{"compound": "Si on Hf's site near the interface of HfO2 on Si(001)", "system": "depth 3.1 Å in a-HfO2 from interface 1, top Si(001) face/HfO2, site bound to 6 O", "method": "HISS", "remark": "one site in one model; shallow levels aren't counted", "stable charge across the gap of Si [e]": 0.00}
{"compound": "interstitial O near the interface of HfO2/SiO2 on Si(110)", "system": "within the amorphous SiO2 layer, 0.0 Å from its boundary with the upper (110) face of Si (interface 1), q = +2: bound to 2 Si, q = 0: bound to 2 Si", "method": "TASK", "remark": "one site in one model; shallow levels aren't counted", "stable charge across the gap of Si [e]": 0.00}
{"compound": "Si vacancy with added H near the interface of Si3N4 on Si(001)", "system": "1.2 Å deep in Si, measured from interface 1", "method": "HISS", "remark": "one site in one model; shallow levels aren't counted; includes a wider rearrangement of the stack", "stable charge across the gap of Si [e]": -1}
{"compound": "interstitial O near the interface of SiO2 on Si(001)", "system": "7.0 Å into the Si from interface 1, bonded to 2 Si at charge 0", "method": "HISS", "remark": "one site in one model; shallow levels aren't counted", "stable charge across the gap of Si [e]": 0.00}
{"compound": "O vacancy near the interface of ZrO2 on SiO2 on Si(001)", "system": "1.0 Å into the amorphous ZrO2 from interface 3, the second SiO2/ZrO2 interface, bonded to 1 silicon and 2 zirconium atoms", "method": "HISS", "remark": "one site in one model; shallow levels aren't counted", "stable charge across the gap of Si [e]": 0.00}
{"compound": "B on Si's site near the interface of Si4O5N2 on Si(001)", "system": "3.5 Å into the Si from interface 1", "method": "TASK", "remark": "one site in one model; shallow levels aren't counted", "stable charge across the gap of Si [e]": -1}
{"compound": "Zr on Si's site near the interface of Hf0.5Zr0.5O2/SiO2 on Si(001)", "system": "2.5 Å into the amorphous SiO2 from interface 4, the lower (001) face of Si against SiO2, at a site bonded to 4 O", "method": "TASK", "remark": "one site in one model; shallow levels aren't counted", "stable charge across the gap of Si [e]": 0.00}